Simulation summary

Q: What does HISS give for Ru5Nb2Ti3 in P4/mmm?
A: The calculated bandgap energy is 0.0 eV.